First-principles data

At the WC level, Al2InTlPo4 (space group I422) (remark: doubtful: it includes the strain energy of another functional's geometry) shows an excess enthalpy over a mechanical mixture of I4/mcm TlAlPo2 and I4/mcm InAlPo2 of 1.070 meV/atom.